DFT results

crystal, space group, functional, remark, highest zone-center phonon [cm⁻¹]
Pb3TeSe8, "R-3m, #166", rVV10, without LO-TO splitting, 158